compound, space group, method, average volume per atom [A^3/atom]
Zr4Co2In5, "P2/m, monoclinic", r2SCAN, 20.3
Ta3BC2, "Cmcm, orthorhombic", r2SCAN, 11.2